{"formula": "a-SiO2 with surface Si–CH3 groups (4.1 nm⁻²)", "case": "one impact of a neutral 50 eV Ar atom, incident along the normal, on a line that passes 0.98 Å from H 1.2 Å above the top and 1.54 Å from H 1.4 Å above the top, slab at 0 K", "xc": "r2SCAN molecular dynamics", "remark": "not checked against measurements; the slab is thin for this impact; one trajectory, not a mean; a learned potential made the glass", "exit angle of the transmitted Ar (from the normal) [degrees]": 19, "scattering angle of the transmitted Ar (from its incident direction) [degrees]": 19}